{"formula": "SiO2(101) (α-cristobalite, 4.9 single silanols/nm²)", "case": "reaction O-Si(SiCl3)Cl(OH)* + H2O → O-Si(SiCl3)(OH)2* + HCl (co-reactant's ligand exchange; following O-H* + Si2Cl6 → O-Si(SiCl3)Cl2* + HCl and then O-Si(SiCl3)Cl2* + H2O → O-Si(SiCl3)Cl(OH)* + HCl; the grafted Si is bonded to one O of the surface; SiCl3 = trichlorosilyl), in-plane supercell area of 1.63 nm²", "xc": "rev-vdW-DF2//r2SCAN+rVV10", "remark": "r2SCAN+rVV10 missed its lab check on barriers; a higher saddle may lie on the way; a lower path may exist", "energy barrier relative to the adsorbed reactants [eV]": 1.17, "ΔE‡ relative to separated reactants [eV]": 0.44, "back-reaction barrier from the surface-bound products [eV]": 0.84}
{"formula": "otherwise clean Ge(001)-(2×1) surface", "case": "reaction SnH2* → Sn* + H2(g) (elimination from an adsorbed fragment; the group's H leaves with one of its own H atoms) bridging neighbouring atoms of two dimers in one row (Ge and Ge), A = 2.56 nm² per surface cell", "xc": "rev-vdW-DF2//r2SCAN+rVV10", "remark": "not checked against measurements; a state with two lone dangling bonds may have a lower, spin-polarized form; the surface rearranged as it relaxed", "ΔE‡ [eV]": 0.74, "reverse barrier height with respect to the products in their adsorbed state [eV]": 0.88}